First-principles data

Calculations on a vacant O site with nitrogen introduced, located close to where amorphous Al2O3 meets the (001) face of bixbyite In2O3 (7.3 Å from interface 1, on the bixbyite In2O3 side) with TASK (remark: one site in one model; the same calculation in HSE06 missed its lab check) yield a charge-transition level (+2/0) above the valence band edge of bixbyite In2O3 of 0.69 eV and a charge-transition level (0/-1) above the valence band edge of bixbyite In2O3 of 1.34 eV.